zinc tin trioxide (ZnSnO3) (R32) by rigid-ion Morse (force field) (remark: without LO-TO splitting) -> highest zone-center phonon 771 cm⁻¹
1T-SnSe2 (P-3m1), -1% biaxial strain in the (0001) plane by DFT (LDA) (remark: without LO-TO splitting) -> highest zone-center phonon 250 cm⁻¹
LaLuO3 (P3m1) by MACE-MPA-0 (machine-learned potential) (remark: without LO-TO splitting) -> highest zone-center phonon 504 cm⁻¹
Heusler YAu2In (Fm-3m) by PET-OMAD-S (machine-learned potential) (remark: without LO-TO splitting) -> highest zone-center phonon 152 cm⁻¹
NbSTe (P-6m2), at the lattice parameters of TiSTe by rVV10 (remark: without LO-TO splitting) -> highest zone-center phonon 350 cm⁻¹
FePtNi2 (Pmma) by PET-OMat-S (machine-learned potential) (remark: without LO-TO splitting) -> highest zone-center phonon 244 cm⁻¹
NbSnS4, sheet by DFT-PBEsol (remark: without LO-TO splitting) -> highest zone-center phonon 327 cm⁻¹
Li6O2ClBr (P4/mmm), (001) plane strained biaxially by -1% by DFT (r2SCAN) (remark: without LO-TO splitting) -> highest zone-center phonon 569 cm⁻¹